Calculated properties

At the PBE0-D3(BJ)//ωB97X-D3(BJ) level, the gas-phase dissociative ionization e⁻ + SiH(NHtBu) → Si(NHtBu) + H⁺ + 2 e⁻ (remark: not checked against measurements) shows a thermochemical reaction threshold ΔE(0 K) of 16.69 eV.

At the scalar-relativistic LDA level, the isolated neutral Sc–As diatomic system (lowest electronic state found, classical scattering by the repulsive part of the potential, by centre-of-mass energy) (remark: not checked against measurements) shows a transport cross section at 100 eV of 3.79 Å², a transport cross section at 300 eV of 2.28 Å², a transport cross section at 1000 eV of 1.13 Å² and a transport cross section at 3000 eV of 0.565 Å².

At the r²SCAN level, an O atom (bonded to 1 In, 1 Ga and 1 Zn; to 1 In, 1 Ga and 2 Zn without the defect; 3.82 Å from the defect) at interstitial H (charge +1; as a hydroxyl; nearest metals Zn at 2.3 Å, Zn at 2.5 Å, In at 2.5 Å, In at 2.6 Å and In at 2.8 Å) in amorphous InGaZnO4 (remark: not checked against measurements; a learned potential made the glass; without the cell's charged background, about 0.2 eV higher per unit of positive charge; with the core hole its sign may differ) shows an O 1s BE shift (initial state only) vs. mean O BE of the defect-free film of -0.14 eV and an initial-state O 1s core-level binding energy shift relative to the same atom in the defect-free structure of -0.07 eV.

According to ωB97M-V//r²SCAN+rVV10, AlMe3 adsorbed on β-Si3N4(0001) with 6.0 F and 6.0 NH per nm² (coverage 0.67 per nm², intact) (remark: not checked against measurements; counts from the monomer, though the vapour can be largely dimers; at best metastable, as a reacted form is lower in r2SCAN+rVV10) has a ΔE_ads (negative means binding) of -0.74 eV.